DFT results

We ran r2SCAN+U on BCa6H3Mn8Na2O45Si15 (space group P1, triclinic) and found that its ρ_calc is 3.38 g/cc and its E_hull (compound itself excluded from the hull) is 35 meV atom⁻¹.
When InAl3Sb3As (space group Pmc21) is calculated with r2SCAN meta-GGA, the shear modulus μ is 31 GPa and the Young's modulus E is 78 GPa.
We ran r2SCAN meta-GGA on Al4As5InTeZn (space group Pmn2_1, orthorhombic) and found that its shear modulus μ is 38 GPa and its Young's modulus E is 96 GPa.
When the calcium nickel arsenide CaNi2As2 (space group I4/mmm, tetragonal) is calculated with r2SCAN meta-GGA, the shear modulus μ is 46 GPa and the Young's modulus E is 118 GPa.
When SeS3 (space group P21) is calculated with r2SCAN+rVV10, the shear modulus μ is 5 GPa and the Young's modulus E is 14 GPa.
When the platinum selenide Pt2Se3 (space group R-3m, rhombohedral) is calculated with r2SCAN+rVV10, the enthalpy of formation is -0.40 eV per atom.
When Cu21S40Se4W11 (space group P1, triclinic) is calculated with r2SCAN meta-GGA, the shear modulus μ is 15 GPa and the Young's modulus E is 36 GPa.
We ran r2SCAN meta-GGA on the Hf16Mg16N31P(110) surface (space group Fmm2, orthorhombic) and found that its surface energy is 2.28 J/m².
When Ga15O40PtRhSn7 (space group P1, triclinic) is calculated with r2SCANh, the mean atomic volume is 11.9 Å3/atom.
We ran r2SCAN meta-GGA on Zr2Co3Sn2 intermetallic (space group P-4m2, tetragonal) and found that its shear modulus μ is 74 GPa and its Young's modulus E is 188 GPa.
We ran r2SCAN meta-GGA on a (20-21) slab of VRu3 intermetallic (space group P6_3/mmc, hexagonal) and found that its vacuum work function is 4.78 eV.
We ran r2SCAN meta-GGA on the aluminum tungsten oxide Al2WO6 (space group P4_2/mnm, tetragonal) and found that its self-trapping energy of the hole polaron is 0.26 eV and its self-trapped hole (STH) level above E_v is 1.54 eV.